Simulation summary

We ran r²SCAN on N at the O position neighboring Y at the La position in hexagonal La<sub>2</sub>O<sub>3</sub> (net charge -1, on the oxygen lattice site with 6 O–La bonds of 2.73 Å) and found that its Bader charge of O (mean over 2 atoms 2.4 Å from the defect's centre) is -1.39 e, its Bader charge of La (mean over 4 atoms 3.0 Å from the defect's centre) is 2.05 e, its Bader charge of O (mean over 2 atoms 3.1 Å from the defect's centre) is -1.45 e, its Bader charge of O (mean over 2 atoms 3.3 Å from the defect's centre) is -1.37 e, its Bader charge of O (one atom 3.5 Å from the defect's centre) is -1.39 e and its Bader charge of O (one atom 3.7 Å from the defect's centre) is -1.37 e. When Mg at the Ga position neighboring S at the O position in β-Ga<sub>2</sub>O<sub>3</sub> [C2/m] (q = +3, sites: O (3 Ga at 1.84–1.94 Å) and Ga (6 O at 1.94–2.07 Å)) is calculated with r²SCAN, the Bader charge of O (one atom 1.8 Å from the defect's centre) is -1.26 e, the Bader charge of O (one atom 2.3 Å from the defect's centre) is -1.33 e, the Bader charge of O (one atom 2.4 Å from the defect's centre) is -1.35 e, the Bader charge of O (one atom 2.5 Å from the defect's centre, the lower in value of 2 sorts there) is -1.35 e, the Bader charge of O (one atom 2.5 Å from the defect's centre, the higher in value of 2 sorts there) is -1.26 e and the Bader charge of Ga (one atom 2.8 Å from the defect's centre) is 1.95 e.